First-principles data

With RPBE, we obtain for EuB6 (europium hexaboride) (Pm-3m) an isotropic shear modulus of 102 GPa, an isotropic modulus of elasticity E of 248 GPa, an effective isotropic Poisson ratio of 0.215, a second-order elastic constant C11 of 416 GPa, a second-order elastic constant C12 of 8.7 GPa and a second-order elastic constant C13 of 8.7 GPa. Experiment gives it a C11 of 415 GPa (single crystal, 200 K, ultrasonic) and a C12 of 42 GPa (single crystal, 200 K, ultrasonic).